Computed values

Crystal & Space group & Case & Method & Remark & ΔHf [eV atom⁻¹] \\
\hline
KSrSb & P63/mmc & - & LDA & - & -0.94 \\
BaErP2O8 & P-3m1 & - & PBEsol & - & -2.71 \\
ordered NiBr0.5Cl1.5 & P-1 & P-1 configuration, 50% heteroatomic pairs & r²SCAN+rVV10 & - & -0.70 \\
RuBi4I2 & I4/m & - & PET-MAD-S 1.6 (machine-learned potential) & doubtful: it includes the strain energy of another functional's geometry & -0.29 \\
MgGa2Te4 & Ama2 & - & r²SCAN & - & -0.57 \\
ordered Zn0.6Hg0.4S0.8Se0.2 & I-4m2 & - & r²SCAN & - & -0.64 \\
LaRhP & P63/mmc & - & PET-OMAD-S (machine-learned potential) & - & -1.26 \\
HfSc2Cu & P4/mmm & - & HSE06 & doubtful: it includes the strain energy of another functional's geometry & -0.07 \\